Simulation summary

Within DFT (PBEsol), Pt5SnP [P4/mmm] is found to have a heat of formation of -0.42 eV per atom. Within DFT-LDA, VMo3S7Se [P3m1] (in the NbMo3S7Se lattice) is found to have a magnetic moment per atom of 0.04 Bohr magnetons per atom. Within SevenNet-0 (machine-learned potential), PbSe2 [Pbcn] (remark: doubtful) is found to have a heat of formation of -0.33 eV per atom. CuPdAu2In [P3m1] was studied in PET-OMat-S (machine-learned potential), where its bulk modulus K equals 108 GPa. Zr3IrCoNiAl3 [P-6] was studied in MS0 (remark: doubtful: it includes the strain energy of another functional's geometry), where its heat of formation equals -0.76 eV per atom. Within PET-OMat-S (machine-learned potential), AgRu2Al3In [Amm2] is found to have an atomic volume of 15.8 A^3/atom. Within hybrid DFT (HSE06), MoGe [Pnma] (remark: doubtful: it includes the strain energy of another functional's geometry) is found to have a heat of formation of -0.03 eV per atom. CrSO6 [P4/mmm] was studied in DFT (r2SCAN), where its ρ equals 3.477 g/cc, its mean distance to the closest neighbouring atom equals 1.662 angstrom, its unit cell dimension a equals 3.516 angstrom, its unit-cell parameter c equals 6.956 angstrom and its avg. NN distance at the S site (6 neighbors) equals 1.673 angstrom.